[LAK] AuSn4 (I41/a) (remark: doubtful: it includes the strain energy of another functional's geometry): relative total energy (Ccce phase taken as zero) = 30.72 meV atom⁻¹